Calculated properties

At the vdW-DF level, monoclinic TaZnCd₂In₃ (C2/m) (using the VZnCd₂In₃ cell parameters) shows a calculated bandgap of 0.0 eV.